InGaZnO4 in the amorphous phase, O atom (neighbours Ga at 1.91 Å (which has 4 O), Ga at 1.94 Å (4 O), In at 2.20 Å (5 O), Zn at 2.24 Å (4 O); 3.59 Å from the defect) at an O vacancy (charge 0; the missing O was bonded to 1 In, 1 Ga and 2 Zn; nearest metals Ga at 1.7 Å, Zn at 1.8 Å, Zn at 2.3 Å, In at 2.4 Å and Zn at 3.2 Å), spectral broadening 1 eV, measured ZnO peak used as the energy calibration standard by LAK with a full core hole on r2SCAN geometries (remark: such values missed their lab check; a learned potential made the glass) → O K-edge onset energy (σ = 0.25 Mb) 532.79 eV, O K-edge XAS intensity-weighted average energy (IWAE, 528–548 eV) 538.40 eV, location of the 1st of 3 maxima in the O K-edge absorption cross-section 534.5 eV, O K-edge photoabsorption peak location (no. 2 of 3) 538.4 eV, oxygen K-edge NEXAFS peak position (3rd peak out of 3) 544.6 eV
OH-terminated amorphous SiO2 (4.1 OH nm⁻²), etch step (*O)2SiF2 + H2S(g) → (*O)SiF2(SH) + *OH (H2S breaking the Si-O back bond; once the site has reacted with 1 HF), 1.45 nm² slab cell, reaction at the Si with starting bonds of 1.57 and 1.58 Å to F and 1.60 and 1.61 Å to O, of which the 1.61 Å one is cleaved by r2SCAN+rVV10 (remark: one patch of a glass that a learned potential made; one site of one small amorphous model; the surface is metastable, as it has a lower form) → Si-S distance at the transition state (a bond that the reaction forms) 2.36 Å, O-H distance at the transition state (a bond that the reaction forms) 1.14 Å, sulfur–hydrogen separation in the transition state for the bond that breaks 1.73 Å, silicon–oxygen separation in the transition state for the bond that breaks 1.79 Å, lower limit of the transition-state imaginary vibrational frequency 601 1/cm
clean (0001) surface of ruthenium, reaction HfCp(NMe2)3 → C11H22HfN3* + H* (by C-H scission; HfCp(NMe2)3 = (cyclopentadienyl)tris(dimethylamido)hafnium) at a full inhibitor layer of 1,2,4-triazole (bound by triazole → C2H3N3*; 3.8 per nm²), less one molecule per cell,, 1.57 nm² surface unit cell, gas-phase pressure of 10 Pa by transition-state theory on rev-vdW-DF2//r2SCAN+rVV10 (remark: not checked against measurements; with estimated vibrations) → log10 of the surface reaction rate constant relative to the adsorbed state, k in s⁻¹, T = 250 °C 1.6